clean w-ZnO(10-10), etch step *OH + *OH → *O + H2O(g) (H2O forming from OH and a neighbouring OH; once the site has reacted with 2 HCl), 1.34 nm² cell by RPBE//r2SCAN+rVV10 (remark: not checked against measurements; other bonds change too; the initial surface may have a lower form) => reaction energy (to the separated products, at the best site found) 1.49 eV
pristine Mo(110), reaction Mo(MeCp)(CO)2(NO) → O* + C8H7MoNO2* (Mo(MeCp)(CO)2(NO) = dicarbonyl(methylcyclopentadienyl)(nitrosyl)molybdenum), 1.12 nm² cell by rev-vdW-DF2//r2SCAN+rVV10 (remark: not checked against measurements) => reaction energy (from the separated reactants to the adsorbed products, with the surface annealed) -9.84 eV
the reaction TiNBr2* → TiBr2* + N* on N/Ti-terminated TiN(100) by RPBE//rev-vdW-DF2 (remark: this method puts whole depositions too far uphill) => reaction energy (each species adsorbed separately) 2.87 eV
(2×1) Si(100) with H on every dimer atom, one each, etch step (*Si)SiF3 + HCl(g) → *SiH + SiClF3(g) (HCl breaking the last Si-Si back bond; once the site has reacted with 2 HF), 1.18 nm² cell by ωB97M-V//r2SCAN+rVV10 with a CCSD(T) cluster correction (remark: not checked against measurements; other bonds change too) => reaction energy (from the separated reactants to the adsorbed products, before desorption) -0.37 eV
cleavage of hydrogen from surface-bound CH3C(CH3)C(CH3)CH3, with CH3C(CH2)C(CH3)CH3 and H both staying adsorbed, on RuAl(100) terminated by aluminum by optB88-vdW//rev-vdW-DF2 (remark: not checked against measurements) => reaction energy (each species adsorbed separately) -0.37 eV
native copper oxide modeled as Cu2O(100) with 5.6 bridging OH nm⁻², reaction Hf(NEtMe)4 → Hf(NEtMe)3* + NEtMe* (with further changes of bonds; Hf(NEtMe)4 = tetrakis(ethylmethylamido)hafnium), 1.43 nm² cell by r2SCAN+rVV10 (remark: not checked against measurements; other bonds change too) => reaction energy (from the separated reactants to the adsorbed products, with the surface annealed) -2.48 eV
a-Si3N4 surface bearing 4.3 NH2 groups and 4.3 NH groups per nm², reaction NH2* + nPrCOOH → C4H7O2* + NH3 (nPrCOOH = butanoic acid), 1.16 nm² cell by r2SCAN+rVV10 (remark: not checked against measurements; its edge-sharing tetrahedra may be unusually reactive; one patch of a glass that a learned potential made; the slab has a lower form) => reaction energy (from the separated reactants to the adsorbed products) -1.02 eV, reaction energy (from the separated reactants to the separated products) -0.78 eV, desorption energy of the gaseous product 0.24 eV
reaction Ru(C2H5)Cp(CO)2* → Ru(C2H4)Cp(CO)2* + H* on Ru(10-15) by rev-vdW-DF2 (remark: this method puts whole depositions too far uphill) => reaction energy (each species adsorbed separately) -1.53 eV
the reaction Ni(dmap)* → Ni(CH3N(CH2)CH2CH(CH3)O)* + H* on Ni(111), dmap: 1-dimethylamino-2-propoxide by RPBE//rev-vdW-DF2 (remark: this method puts whole depositions too far uphill) => reaction energy (each species adsorbed separately) 0.45 eV
pristine W(110), reaction C4H7O* + H2O → butanal + OH* at a full inhibitor layer of butanal (bound by butanal → C4H7O* + ½ H2; 4.0 per nm²), 1.48 nm² cell by optB88-vdW//r2SCAN+rVV10 (remark: r2SCAN+rVV10 missed its lab check on layers' densities and losses; other bonds change too) => reaction energy (from the separated reactants to the separated products) 0.92 eV, desorption energy of the gaseous product 1.27 eV
hydroxylated m-ZrO2(-111) slab carrying 4.5 bridging OH per nm², reaction O-[C3H9Si]* + Hf(NMe2)4 → O-Hf(NMe2)3* + [C3H9Si]NMe2 (Hf(NMe2)4 = tetrakis(dimethylamido)hafnium) at a full inhibitor layer of (dimethylamino)trimethylsilane (bound by SiMe3(NMe2) + H* → SiC3H9* + C2H7N; 3.0 per nm²), less one molecule per cell,, 1.33 nm² cell by ωB97M-V//r2SCAN+rVV10 (remark: not checked against measurements; the separated products may be too high) => reaction energy (from the separated reactants to the separated products) -0.53 eV
cleavage of hydrogen from surface-bound CH3NH, with CH3N and H both staying adsorbed, on Al3Ti(110) terminated by aluminum by RPBE//rev-vdW-DF2 (remark: not checked against measurements) => reaction energy (each species adsorbed separately) 0.19 eV
H-containing amorphous SiOCN (11 at.% H, simulated as Si40O40N18C10H14), reaction Si-O + HF → Si-F + H-O of one molecule with one Si-O bond, at one 1.66 Å bond picked as typical, with the attacked Si bonded to 2 O, 1 N and 1 C, and the leaving O to 2 Si at an angle of 120° to the bond by r2SCAN on r2SCAN+rVV10 geometries (remark: the same calculation in r2SCAN+rVV10 missed its lab check on reaction energies; the glass is a bond-switching model; the attacked bond doesn't fully break) => reaction energy (from the free gas and the empty glass, negative if favourable) 0.50 eV
SiCl4* dissociation into SiCl3* and Cl* on the Si-terminated C49-TiSi2(021) surface (a < c < b) by optB88-vdW//rev-vdW-DF2 (remark: not checked against measurements) => reaction energy (each species adsorbed separately) -1.15 eV
CH3CH2CH3* → CH3CH2CH2* + H* on Ir(211) by optB88-vdW//rev-vdW-DF2 (remark: not checked against measurements) => reaction energy (each species adsorbed separately) -0.65 eV
dissociation of adsorbed CH3CH(CH3)NCCHN into adsorbed CH3C(CH3)NCCHN and H on the Co/Si-terminated CoSi(100) surface by rev-vdW-DF2 (remark: not checked against measurements) => reaction energy (each species adsorbed separately) 0.51 eV